{"formula": "clean GaN(10-10) surface", "case": "O atom (bonded to C, and to Ga of the surface) of intact adsorbed hexafluoroacetylacetone (enol), adsorption density 1.01 nm⁻²", "xc": "PBEsol ΔSCF on r²SCAN+rVV10 geometries", "remark": "not checked against measurements; at best metastable, as a reacted form is lower", "shift in O 1s binding energy from O bonded to C in gaseous Hhfac [eV]": -1.76}
{"formula": "amorphous Si2N2O terminated with 1.7 NH2, 3.4 OH and 3.4 NH groups per nm²", "case": "etch step (*NH)(*O)SiF2 + HF(g) + HF(g) → (*NH)SiF3 + *OH + HF(g) (HF breaking the Si-O back bond, with a second HF as the proton's relay; once the site has reacted with 1 HF), reacting Si with initial Si–F 1.58, 1.60 Å, Si–O 1.62 Å and Si–N 1.68 Å, 1.62 Å bond cleaved, 1.18 nm² supercell", "xc": "HSE06-D3(BJ)//r²SCAN+rVV10", "remark": "one patch of a glass that a learned potential made; one site of one small amorphous model; the surface is metastable, as it has a lower form", "calculated thin-slab energy gap before the reaction step, taking surface states into account [eV]": 5.13, "position of the slab's highest filled level prior to reaction, with the vacuum level set to zero [eV]": -6.18, "lowest unoccupied level of the slab relative to the vacuum level before reaction [eV]": -1.05}
{"formula": "zinc telluride", "case": "P_Te, -1 charge state, 1 × 10²⁰ defects per cm³, excluding phonon scattering by free carriers", "xc": "r²SCAN + T-matrix and Boltzmann transport", "remark": "this method missed its lab check on dopants that give free carriers; the defect's scattering is probably a little low", "lattice thermal conductivity κ_L at 200 K [W m⁻¹ K⁻¹]": 20.9, "lattice thermal conductivity κ_L at 400 K [W m⁻¹ K⁻¹]": 10.7, "lattice thermal conductivity κ_L at 600 K [W m⁻¹ K⁻¹]": 6.82}
{"formula": "reaction ZrBr4* + Al* → ZrBr3* + AlBr* on Al-terminated D023-ZrAl3(110)", "xc": "r²SCAN+rVV10//rev-vdW-DF2", "remark": "this method puts whole depositions too far uphill", "ΔE of reaction with adsorbates at infinite separation [eV]": 0.74}
{"formula": "monolayer PtSSe on monolayer HfS2, Se-Pt-S from the bottom, in AbC AbC stacking", "case": "atomic planes listed from the bottom, A/B/C for anions, layers strained to share one in-plane unit cell", "xc": "r²SCAN+rVV10", "remark": "not checked against measurements", "vertical separation between the closest atomic planes of neighboring layers [angstrom]": 3.072, "electrostatic potential difference (vacuum above minus vacuum below) [mV]": -743.8, "interlayer shear phonon frequency with the layers treated as rigid [cm^-1]": 15.9, "layer-breathing phonon frequency with the layers treated as rigid [cm^-1]": 27.8, "2D electron density lost by the bottom layer to the top layer [×10¹² cm⁻²]": 0.46}
{"formula": "O/Ru(0001) at θ = 1/4 ML, hcp hollow sites, (2×2)", "case": "band of the antisymmetric deformation of CH3 bonded to O (2 modes per cell) at the reacting site after the step MeOH → OMe* + H* (MeOH dissociates at a bond to H), 1.0 nm² per periodic cell", "xc": "rev-vdW-DF2", "remark": "not checked against measurements; the product may have lower forms", "IR intensity per cell from the dynamic dipole normal to the surface [km/mol]": 0.0}
{"formula": "Ge", "sg": "Fd-3m", "case": "ordered alloy with S on 1 of 16 Ge sites, neutral Ge15S cell of symmetry R3m, in tension along [111], other stresses relaxed", "xc": "r2SCAN", "[1-10] lateral strain at a longitudinal tensile strain of 1% [%]": -0.2, "[1-10] lateral strain at a longitudinal tensile strain of 2.5% [%]": -0.7, "[1-10] lateral strain at a longitudinal tensile strain of 5% [%]": -1.2, "[1-10] lateral strain at a longitudinal tensile strain of 7.5% [%]": -1.5, "[1-10] lateral strain at a longitudinal tensile strain of 10% [%]": -1.8, "[1-10] lateral strain at a longitudinal tensile strain of 12.5% [%]": -2.1}
{"formula": "zirconium disilicide", "sg": "Cmcm", "case": "Cl_i, another low-energy configuration, substitutional Cl on the Si sublattice with the ejected Si left off-lattice, Cl with 2 Zr and 7 Si neighbors and 0.58 Å from the closest Si site of the perfect crystal", "xc": "RPBE on rescaled r²SCAN geometries", "remark": "not checked against measurements", "E − E_ref (no ZPE, ref. = most stable site in r2SCAN, with Cl adjacent to 2 Zr + 7 Si and host Si moved off-lattice) [eV]": 0.04}
{"formula": "NH2NH adsorbed on the Ir(211) surface with 1.6 preadsorbed Cp ligands per nm²", "case": "slab cell with a surface area of 1.82 nm²", "xc": "RPBE//rev-vdW-DF2", "remark": "the same calculation in rev-vdW-DF2 missed its lab check on clean surfaces; the clean surface's cell may differ in width", "change in adsorption energy relative to the clean surface (positive = weaker binding) [eV]": 0.15}
{"formula": "amorphous gallium zinc oxide with an atomic Ga:Zn ratio of 2:1", "case": "O atom (of a hydroxyl; neighbours Ga at 1.88 Å (which has 5 O), Zn at 1.90 Å (4 O); H at 0.989 Å; 0.99 Å from the defect) at interstitial H (charge +1; as a hydroxyl; nearest metals Ga at 2.4 Å, Zn at 2.5 Å, Zn at 2.6 Å, Ga at 2.7 Å and Ga at 3.0 Å)", "xc": "r²SCAN ΔSCF", "remark": "a learned potential made the glass; includes a lasting rearrangement of the glass; without the cell's charged background, about 0.2 eV higher per unit of positive charge", "O 1s XPS binding energy shift vs. the mean over O atoms in the defect-free film [eV]": 0.41}
{"formula": "gas-phase formation of MoO(OH)3Cl and HCl from MoO(OH)2Cl2 and H2O by protonolysis", "xc": "ωB97X-D3(BJ)", "length of the reacting Mo–Cl bond in the first reactant [angstrom]": 2.38, "MBO(Mo–Cl) for the reacting bond in the first reactant": 0.87, "Hirshfeld partial charge on the Mo atom of the first reactant [e]": 0.92, "separation between the H and O atoms of the second reactant's reacting bond [angstrom]": 0.96, "second-reactant Mayer bond order for the H–O bond that undergoes reaction": 1.00}
{"formula": "hydroxylated monoclinic (-111) HfO2 with surface densities of 2.3 × 10¹⁴ cm⁻² terminal OH, 2.3 × 10¹⁴ cm⁻² bridging OH and 2.3 × 10¹⁴ cm⁻² H2O", "case": "surface O atom (bonded to H and Hf, and to Zr of the adsorbate; 0.1 Å below the adsorbate-free surface's top heavy atom; one of 2 alike) beside the adsorbed product of the step O-H* + ZrCp(NMe2)3 → O-Zr(C5H5)(NMe2)2* + HNMe2, adsorption density 0.76 nm⁻²", "xc": "r²SCAN+rVV10", "remark": "the product may have lower forms", "d_O-H [angstrom]": 0.97, "d_O-Hf [angstrom]": 2.15, "O–Zr bond length to the adsorbate [angstrom]": 2.17}